DFT results

Q: What does r2SCAN+D3(BJ) give for LaYMg6 (P4/mmm)?
A: The D(E) averaged from about 0.4 eV below to about 0.4 eV above E_F is 0.435 states/eV per atom.

Q: What does r²SCAN give for a neutral Al vacancy (next to 10 Al) in LaFeAl11 (P-1) (26-atom cell)?
A: The average outward displacement of the defect's nearest neighbors is -0.066 angstrom and the largest displacement magnitude among host-lattice atoms is 0.193 angstrom.

Q: What does MGGAC give for iridium palladium arsenide (IrPd3As8) (R-3)?
A: The D(E) averaged from about 0.4 eV below to about 0.4 eV above E_F is 0.311 states/eV per atom.

Q: What does HSE give for α-Co2Si(110) surface (4.4 Å slab)?
A: The WF is 4.45 eV.